Compound; Space group; Theory; Mean atomic volume [Å^3/atom]
MgRbSbS3; P2_1/m, No. 11; r²SCAN+rVV10; 29.3